First-principles data

| Compound | Case | Functional | Remark | Result |
|---|---|---|---|---|
| amorphous multicomponent oxide with In, Ga and Zn cations in a mole ratio of 2:2:1 | O atom (bonded to 3 In and 1 Ga; 3.99 Å from the defect) at interstitial H (charge +1; as a hydroxyl; nearest metals In at 2.6 Å, In at 2.8 Å, In at 2.9 Å, In at 3.0 Å and Ga at 3.1 Å) | r²SCAN | such values missed their lab check; a learned potential made the glass | quadrupole coupling C_Q of ¹⁷O -3.58 MHz; field-gradient asymmetry η 0.85 |
| the reaction Ti(CH3CH(CH3)O)* → Ti(CH3C(CH3)O)* + H* on Al-terminated γ-TiAl(110) | - | harmonic transition-state theory on RPBE//rev-vdW-DF2 | may include the slab's own magnetism; the barrier may be too low, as DFT didn't follow the whole path | log10 of the backward rate constant in s⁻¹ (300 °C, per site at unit coverages) 8.6 |
| initially clean amorphous InGaZnO₄ after adsorption of 7.7 HF/nm² | reaction HF(g) → HF(surface, split or whole), surface unit cell of 1.16 nm² | RPBE//r2SCAN+rVV10 | not checked against measurements; a rebuilt layer, which a real surface needn't reach; one patch of a glass that a learned potential made | mean reaction energy (from zero up to this coverage) -0.96 eV; mean reaction energy (from 6.0 per nm² up to this coverage) -0.61 eV |
| La-doped, O-deficient Pca2_1 HfO₂ with La on 6.25% of cation sites and O vacancies on 1.56% (charge-compensating) plus 1.56% (uncompensated) of the O sites | relaxed lattice parameters and positions (zero stress), one Hf₃₀La₂O₆₂ SQS, no configurational averaging | r2SCAN+rVV10 | - | volume per cation site 33.64 Å³; mean polar displacement of the anions from their fluorite sites 0.277 Å |
| Al(C₂H₅)₃_ad → Al(C₂H₅)₂_ad + C₂H₅_ad on CuAl₂(001) (θ phase, Al-terminated, 6.2 preadsorbed C₂H₅/nm²) | 1.46 nm² surface supercell | r2SCAN+rVV10//rev-vdW-DF2 | the same calculation in rev-vdW-DF2 missed its lab check on clean surfaces' barriers; the surface itself rearranges; the layer rearranges into a higher form than its reference, and a lower one may exist | activation barrier from the adsorbed reactant 1.75 eV; energy of the transition state relative to the gas-phase reactant 1.10 eV |
| fluorinated β-Ga2O3(010), with 2.9 terminal F and 8.7 bridging F per nm² | etch step HF(g) → F (on 1 Ga) + H (on 1 O) (HF splitting its H-F bond, starting over Ga and O), 1.37 nm² supercell | transition-state theory on HSE06-D3(BJ)//r2SCAN+rVV10 | not checked against measurements; a higher saddle may lie on the way; the surface is metastable, as it has a lower form | log10 of the rate of crossing the barrier in s⁻¹ (from the gas at 1 Torr, per free site, 600 °C) 3.0; log10 of the rate constant of crossing the barrier in s⁻¹ (from the adsorbed state, 25 °C) -4.4; log10 of the rate constant of crossing the barrier in s⁻¹ (from the adsorbed state, 250 °C) 3.1; log10 of the rate constant of crossing the barrier in s⁻¹ (from the adsorbed state, 600 °C) 7.2 |
| Ru(0001) (clean) | band of the C-H stretch of CH3 bonded to Ru and Si (the 3rd highest in wavenumber of 3 such; one mode per cell) at the reacting site before the step Cl* + SiMe3* → SiMe3Cl (earlier: SiMe3Cl dissociates at its bond to Cl), 1.0 nm² supercell | rev-vdW-DF2 | such values missed their lab check in r2SCAN+rVV10 | harmonic wavenumber 2512 cm-1 |
| the aqueous conversion of [Mo(OH)4(H2O)2] (distorted octahedral, triplet) to [MoO(OH)2(H2O)2] (square pyramidal, singlet) | balanced by liquid water | PBE0-D3(BJ)/SMD//B3LYP-D4 with no outer waters | not checked against measurements | standard Gibbs energy change at 25 °C 26.6 kJ/mol |